{"formula": "4H-silicon carbide", "case": "As_Si–V_Si pair, ground-state structure at each charge state q", "xc": "DFT (r2SCAN)", "remark": "not checked against measurements", "relaxation volume (charge -3, Fermi level at the valence band top) [Å³]": 7.2, "relaxation volume (charge -3, Fermi level at the conduction band bottom) [Å³]": 6.1, "slope of the formation energy with tensile biaxial strain in the (001) plane (charge -3, Fermi level at the valence band top) [meV/%]": -110, "slope of the formation energy with tensile strain under uniaxial stress along [100] (charge -3, Fermi level at the valence band top, minimum over orientations) [meV/%]": -48, "slope of the formation energy with tensile strain under uniaxial stress along [100] (charge -3, Fermi level at the valence band top, maximum over orientations) [meV/%]": -42}